{"formula": "AuGaSSe", "sg": "I2_12_12_1, No. 24", "case": "on the lattice of AgGaSSe", "xc": "r2SCAN", "remark": "without LO-TO splitting", "highest zone-center phonon frequency [cm-1]": 327}
{"formula": "Ba2ScFeO6", "sg": "Fm-3m", "xc": "AM05", "remark": "not the ground state", "largest spin moment on one atom [μB]": 2.226}
{"formula": "NbRh2", "sg": "Cmcm", "xc": "r2SCAN", "density [g/cm³]": 11.03, "mean distance to the nearest neighbour [Å]": 2.701, "lattice constant a [Å]": 2.887, "lattice constant b [Å]": 14.14, "lattice constant c [Å]": 4.409, "mean distance from the Nb site to its 12 nearest neighbours [Å]": 2.769}
{"formula": "SrGa4O7", "sg": "C2/c, No. 15", "xc": "RS-DDH", "theoretical band gap [eV]": 5.78}
{"formula": "LiAgAl2Te4", "sg": "I-42m, No. 121", "xc": "PBEsol", "formation energy [eV/atom]": -0.46}
{"formula": "In2S2BrI", "sg": "Pmm2, No. 25", "xc": "LDA", "volume [Å³/atom]": 26.7}
{"formula": "In3GaP2As2", "sg": "Amm2", "xc": "PET-MAD-S 1.6 (machine-learned potential)", "volume [Å³/atom]": 25.7}
{"formula": "YAgAuIn", "sg": "I-4m2", "xc": "r2SCAN", "density [g/cm³]": 10.09, "mean distance to the nearest neighbour [Å]": 3.006, "mean distance from Ag to its 8 nearest neighbours [Å]": 3.006, "mean distance from Au to its 8 nearest neighbours [Å]": 3.006}
{"formula": "ScBiAs2Se4Te2", "sg": "Cm", "xc": "r2SCAN+rVV10", "remark": "doubtful: it includes the strain energy of another functional's geometry", "formation energy [eV/atom]": -0.55}
{"formula": "InMnGaF6", "sg": "P312, No. 149", "case": "+1.5% biaxial strain in the (0001) plane", "xc": "r2SCAN", "remark": "without LO-TO splitting", "highest zone-center phonon frequency [cm-1]": 503}
{"formula": "InAlN2", "sg": "P3m1, No. 156", "case": "+1% uniaxial strain along [0001]", "xc": "HSE06@PBE", "theoretical smallest direct gap [eV]": 1.962, "experiment": "Al0.5In0.5N (alloy, wurtzite, P63mc): optical gap = 2.56 eV (film, sputtered on sapphire, degenerate n-type 10^20-10^21 cm-3, Burstein-Moss shifted)"}
{"formula": "MgHgZn3S3Te2", "sg": "Cm, No. 8", "xc": "MACE-MPA-0+D3(BJ) (machine-learned potential)", "bulk modulus [GPa]": 54}
{"formula": "Ni3N", "sg": "P6_322, No. 182", "case": "+2.4% biaxial strain in the (10-10) plane, other dimensions held", "xc": "r2SCAN+rVV10", "density of states within about 0.2 eV of the Fermi level [states/eV per atom]": 0.601, "energy relative to the unstrained cell [meV/atom]": 16.18, "mean in-plane stress, positive in tension [GPa]": 10.54}
{"formula": "WCuAl2", "sg": "I4/mmm, No. 139", "xc": "r2SCAN", "density of states within about 0.2 eV of the Fermi level [states/eV per atom]": 0.969, "mean Fermi velocity [10⁵ m/s]": 2.291}
{"formula": "TaMoN2", "sg": "Pmma, No. 51", "xc": "PBEsol", "volume [Å³/atom]": 10.2}
{"formula": "TiRh", "sg": "Cmmm", "xc": "SOGGA", "density of states within about 0.4 eV of the Fermi level [states/eV per atom]": 0.953}
{"formula": "RuNO2F6", "sg": "Cmmm, No. 65", "case": "at 6 GPa", "xc": "HSE06+D3(BJ)", "volume [Å³/atom]": 11.2}
{"formula": "HgPbSn2S3Se", "sg": "Pm, No. 6", "xc": "PBEsol", "mean distance from the Hg site to its 3 nearest neighbours [Å]": 2.686}
{"formula": "Sr2TeCl2", "sg": "P-3m1, No. 164", "xc": "WC", "elastic constant C33 [GPa]": 50.29, "elastic constant C44 [GPa]": 25.16, "Poisson's ratio (Hill average)": 0.297, "longitudinal speed of sound in a polycrystal [km/s]": 3.865, "transverse speed of sound in a polycrystal [km/s]": 2.076, "elastic Debye temperature [K]": 219.6}
{"formula": "Sn3SeS5", "sg": "R3", "case": "-2.25% uniaxial strain along [11-20]", "xc": "PET-OMAD-S+D3(BJ) (machine-learned potential)", "remark": "without LO-TO splitting", "highest zone-center phonon frequency [cm-1]": 332}
{"formula": "Sn3SSe2", "sg": "C2/c", "xc": "PET-OMAD-S (machine-learned potential)", "shear modulus (Hill average) [GPa]": 22.48, "Young's modulus (Hill average) [GPa]": 59.06, "Poisson's ratio (Hill average)": 0.314, "longitudinal speed of sound in a polycrystal [km/s]": 3.731, "transverse speed of sound in a polycrystal [km/s]": 1.944, "elastic Debye temperature [K]": 220.3}
{"formula": "AgNCO", "sg": "P2_1/m, No. 11", "case": "-1.5% uniaxial strain along [100]", "xc": "r2SCAN+D3(BJ)", "longest distance from Ag to its first shell of neighbours [Å]": 2.115, "mean transverse strain [%]": 0.402}
{"formula": "CaNi2Sn2O7", "sg": "I4/mmm, No. 139", "xc": "PBEsol", "remark": "not the ground state", "formation energy [eV/atom]": -1.45}
{"formula": "BaMg3La2", "sg": "P4/mmm, No. 123", "case": "-4.5% uniaxial strain along [110], other dimensions held", "xc": "r2SCAN", "lowest optical phonon at the zone centre (negative if imaginary) [cm⁻¹]": 57.40}